First-principles data

Within HISS, the (100) face of caesium tetrachloroaluminate (CsAlCl4) in Pnma, No. 62 (11.6 Å slab) is found to have a computed energy band gap of 7.40 eV.
The (100) surface of TiCoAl in I4mm (7.0 Å film) was studied in LDA, where its work function Φ equals 3.88 eV.
a (110)-oriented Ag2SbTe2Se surface in Cmc2_1, No. 36 (12.4 Å slab) was studied in MACE-MPA-0 (machine-learned potential), where its surface energy per unit area equals 0.14 J m-2.
Within PBEsol, a phosphorus atom occupying an arsenic lattice site (site 3 of 4) in Al3Ga2In2As7 in Cm, No. 8 (1 out of 14) is found to have a computed largest Eg near the Fermi energy of 0.766 eV and a computed E_gap (HOMO-LUMO) of 0.766 eV.
Within r2SCAN+rVV10, neutral antisite astatine on the bromine sublattice in GeBrAt in P3m1, No. 156 (vs. pure elements, 27 atoms/cell) is found to have an E_form of 0.64 eV.
InAlSe2 in Cm, No. 8 was studied in r2SCAN+D3(BJ), where its density equals 4.607 g/cc, its mean NN distance equals 2.466 angstrom, its unit-cell edge length a equals 16.88 angstrom, its unit cell dimension b equals 3.852 angstrom, its lattice parameter c equals 6.704 angstrom and its angle β between the conventional lattice vectors a and c equals 97.62 °.
Within HSE06+SOC, an indium atom occupying a tin lattice site in Sn2TlBr5 in Fmmm, No. 69 (1 out of 8) is found to have a computed largest Eg near the Fermi energy of 1.345 eV, a computed E_gap (HOMO-LUMO) of 1.025 eV, a M_tot per cell of 0.995 μB, a largest single-site spin moment (m_max) of 0.402 μB and a magnitude of the largest atomic orbital magnetic moment of 0.005 μB.
Within PBEsol, the (001) face of potassium tetrachloridoferrate(III) (KFeCl4) in P2_1/c, No. 14 (14.6 Å slab) is found to have a surface energy per unit area of 0.05 J m-2.